amorphous InGaZnO4 quenched at 270 K/ps, H atom (neighbours Ga at 1.52 Å (which has 3 O); nearest O at 2.46 and 2.69 Å) at an O vacancy holding two H (charge 0; as two H on metals; the missing O was bonded to 2 In and 1 Ga; nearest metals Ga at 1.8 Å, In at 2.3 Å, Zn at 2.8 Å, In at 2.9 Å and Zn at 3.5 Å) | r2SCAN (remark: such values missed their lab check, which had only other elements; a learned potential made the glass; includes a lasting rearrangement of the glass) | quadrupole coupling C_Q of ²H: 0.086 MHz | field-gradient asymmetry η: 0.06
initially bare monoclinic HfO2(-111), after adsorbing 6.9 HBr per nm², 1.31 nm² cell | r²SCAN+rVV10 (remark: a rebuilt layer, which a real surface needn't reach) | highest occupied level of the slab's upper half (relative to vacuum): -7.28 eV | lowest unoccupied level of the slab's upper half (relative to vacuum): -3.72 eV
α-cristobalite SiO2 (101) with silanol number αOH = 4.9 nm⁻² (single silanols), C atom (in C6H17N2OZr; bonded to 3 H and C; one of 2 alike) of the adsorbed product of the step O-Zr(NEtMe)3* + H2O → O-Zr(NEtMe)2(OH)* + HNEtMe (earlier: Zr(NEtMe)4 binds at O-H and loses NEtMe as HNEtMe), coverage 0.61 per nm² | PBEsol ΔSCF on r²SCAN+rVV10 geometries (remark: its lab check passed, but had no case like this; the product may have lower forms) | core-level C 1s binding energy (from the vacuum level of the adsorbate-free surface, calibrated to one measured line): 289.72 eV
clean molybdenum (110) surface, reaction [C4H9S]* + Ru(tmm)(CO)3 → [C4H9S]Ru(tmm)(CO)2* + CO (Ru(tmm)(CO)3 = tricarbonyl(trimethylenemethane)ruthenium) at a full inhibitor layer of butanethiol (bound by BuSH → C4H9S* + ½ H2; 5.9 per nm²), less one molecule per cell,, 1.54 nm² cell, gas at 10 Pa | transition-state theory on optB88-vdW//r²SCAN+rVV10 (remark: not checked against measurements; from a constrained structure, not a true saddle; the top may be a constrained point on the way into the layer; with estimated vibrations) | log10 of the rate constant of the reaction from the adsorbed state in s⁻¹ (250 °C): -3.9
Ru(0001), with a quarter layer of O in hcp hollows (2×2), Ti atom (in Cl3Ti; bonded to 3 Cl, and to 2 O and Ru of the surface) of the adsorbed product of the step TiCl4 → TiCl3* + Cl*, coverage 0.99 per nm² | r²SCAN on r²SCAN+rVV10 geometries (remark: the product may have lower forms) | Bader charge of Ti (ground state): 2.05 e | Bader charge of Ti (with the core hole, counting its charge): 1.69 e | adsorbate's gain of Bader electrons with the core hole (which overstates the charge transfer): 1.21
m-ZrO2 (-111) slab in vacuum (P21/c, 10 cation layers), bare | r²SCAN+rVV10 (remark: not checked against measurements) | spacing between cation layers 1 and 2 (counted from the surface, mean of both faces): 3.175 Å | spacing between cation layers 2 and 3 (counted from the surface, mean of both faces): 3.165 Å | spacing between cation layers 3 and 4 (counted from the surface, mean of both faces): 3.165 Å | spacing between cation layers 4 and 5 (counted from the surface, mean of both faces): 3.163 Å | spacing between cation layers 5 and 6 (counted from the surface, mean of both faces): 3.163 Å
Si(110) with all other surface sites terminated by H, reaction Si2Cl6(g) → Si2Cl5* + Cl* (dissociative adsorption) at two bonded surface atoms (bare Si and bare Si), 1.25 nm² cell | HSE06-D3(BJ)//r²SCAN+rVV10 with a ωB97M-V cluster correction (remark: not checked against measurements) | adsorption energy before reaction (negative if bound): -0.55 eV | reaction energy (from the separated reactants to the product): -2.37 eV